DFT results

[r²SCAN+rVV10] 2H-SiC, +1.5% biaxial strain parallel to (11-20), zero out-of-plane strain: energy relative to the unstrained cell = 8.530 meV/atom, mean in-plane stress, positive in tension = 8.615 GPa
[MACE-MPA-0 (machine-learned potential)] MgAg2SnTe4 (I-4), uniaxial strain ε = -2.4% along [100]: energy relative to the unstrained cell = 0.994 meV/atom, uniaxial stress, positive in tension = -0.368 GPa
[MACE-MPA-0 (machine-learned potential)] ScCdNi4 (F-43m), uniaxial strain ε = -1% along [001]: energy relative to the unstrained cell = 0.630 meV/atom, uniaxial stress, positive in tension = -1.480 GPa
[vdW-DF-cx] Mg3BN3 (P4/mmm), +3% biaxial strain in the (001) plane: energy relative to the unstrained cell = 15.03 meV/atom, mean in-plane stress, positive in tension = 7.088 GPa
[PBEsol] SnC (P3m1), +0.8% equibiaxial strain in (0001): energy relative to the unstrained cell = 2.056 meV/atom, mean in-plane stress, positive in tension = 2.550 GPa
[r²SCAN+rVV10] In2AlNAs2 (I-4m2), +1% equibiaxial strain in (001): energy relative to the unstrained cell = 1.391 meV/atom, mean in-plane stress, positive in tension = 1.065 GPa
[GFN1-xTB (tight binding)] zinc-blende BP (F-43m), -2% equibiaxial strain in (110): energy relative to the unstrained cell = 12.28 meV/atom, mean in-plane stress, positive in tension = -8.474 GPa
[r2SCAN] ScAlPAs (R3m), +1% equibiaxial strain in (11-20): energy relative to the unstrained cell = 1.851 meV/atom, mean in-plane stress, positive in tension = 1.216 GPa